compound	space group	case	functional	remark	result	experiment
Y2CdSe4	P3m1	P3m1 order with 50% unlike pairs	MACE-MPA-0+D3(BJ) (machine-learned potential)	-	energy relative to the P-6m2 order 56.77 meV/atom	-
ZrBeSi	P63/mmc, no. 194	+1.5% biaxial strain in the (10-10) plane	CHGNet 0.3.0 (machine-learned potential)	without LO-TO splitting	highest zone-center phonon 502 cm-1	-
Ge8S2Se5Te	Pm, no. 6	-2% uniaxial strain along [100]	LDA	-	hole mass (harmonic mean over directions) 0.484 m_e	-
bcc Fe	Im-3m	-	PBEsol	doubtful	elastic constant C12 173.7 GPa	C12 = 140 GPa (α, 298 K)